Calculated properties

formula  case  method  remark  result
an O vacancy with added S near the interface of amorphous SiO2 on amorphous InGaZnO4 (model 2)  1.3 Å into the amorphous InGaZnO4 from interface 2  HSE06  one site in one model; the glass itself may hold the carrier; the passivant doesn't stay bonded at the defect; includes a wider rearrangement of the stack; an unsure charge correction; its depth differs with its charge; this method missed its lab check  (+6/+4) charge transition level above the VBM of amorphous InGaZnO₄ 1.84 eV
nitrogen on the oxygen site with added fluorine near the interface of a-Al₂O₃ on a-InGaZnO₄  z = 2.5 Å into amorphous InGaZnO₄, with z = 0 at interface 1  HSE06  one site in one model; the glass itself may hold the carrier; includes a wider rearrangement of the stack; an unsure charge correction; this method missed its lab check  (+4/-2) charge transition level above the VBM of amorphous InGaZnO₄ 2.16 eV